Computed values

monoclinic CuCdGaS3 [Cm, No. 8], In at the Cd position (In_Cd) by DD-RSH-CAM => (0/+) charge transition level above the VBM 1.98 eV, (0/+) charge transition level below the CBM 0.02 eV
rhombohedral Sr3Ni2O6 [R-3c, No. 167], (10-11) surface plane, terminated by a half layer of Ni, with O beneath, from the bulk band edges by r2SCAN+U => E_vac − E_CBM 3.32 eV
wurtzite GaN [P63mc], Zn on Ga's site next to interstitial F by HSE (remark: Zn_Ga–F_i(+1) can rearrange into a lower defect; Zn_Ga–F_i can rearrange into a lower defect; F_i can rearrange into a lower defect) => pairing energy for p-type limit, E_F = E_v (energy released on pairing) 0.62 eV
monoclinic Ag3PO4 [C2/c, No. 15], (001) surface plane, terminated by a half layer of Ag, with Ag and O beneath, from the bulk band edges by r²SCAN => E_vac − E_CBM 4.63 eV